First-principles data

corundum-type gallium sesquioxide, substitutional Ti impurity at the Ga site, with the pure elements as reservoirs / HSE06 (remark: a hybrid suits this metal reservoir poorly; not checked against measurements) / defect formation energy with E$_{F}$ halfway between the VBM and CBM -4.22 eV / defect charge state q (E$_{F}$ at midgap) 1 e / defect formation energy ΔH$_{D}$,q (q = +1, E$_{F}$ = E$_{V}$) -6.54 eV / defect formation energy ΔH$_{D}$,q (q = 0, E$_{F}$ = E$_{V}$) -2.60 eV
ferroelectric lithium metaniobate, substitutional Zr impurity at the Nb site, with the pure elements as reservoirs / r2SCAN with HSE06 band edges (remark: not checked against measurements) / defect formation energy with E$_{F}$ halfway between the VBM and CBM -0.58 eV / defect charge state q (E$_{F}$ at midgap) -1 e
2H-tungsten(IV) selenide (space group P6$_{3}$/mmc, #194), substitutional Ge impurity at the Se site, with the pure elements as reservoirs / rev-vdW-DF2 with HSE06 band edges (remark: not checked against measurements) / defect formation energy with E$_{F}$ halfway between the VBM and CBM 2.70 eV / defect charge state q (E$_{F}$ at midgap) -1 e
wurtzite AlN (space group P63mc), C on N's site, with the pure elements as reservoirs / rev-vdW-DF2 with HSE06 band edges (remark: not checked against measurements) / defect formation energy with E$_{F}$ halfway between the VBM and CBM 4.01 eV / defect charge state q (E$_{F}$ at midgap) -1 e